DFT results

hybrid DFT (HSE06) predicts that the (100) surface of Ca2MgNi2 (Immm) (10.3 Å film) has a work function of 2.96 eV.

PET-OMat-S (machine-learned potential) predicts that the Li_i[0] defect in monoclinic Ge4 O12 Ti1 Zr1 (C2) (36-atom cell, from the pure elements) (remark: doubtful) has a defect formation energy of -2.30 eV.

DFT (r2SCAN) predicts that the Al_Cu[0] defect in orthorhombic Ir-Cu-Al compound IrCuAl2 (Cmme) (32-atom cell, from the pure elements) has a defect formation energy of 1.41 eV.

hybrid DFT (HSE06) predicts that Pb8Cd2SeS5Te4 (Cm) (remark: doubtful: the cells may differ in a second way, such as a distortion that only some of them made, so their differences needn't come from the stated change) has a theoretical band gap of 1.14 eV.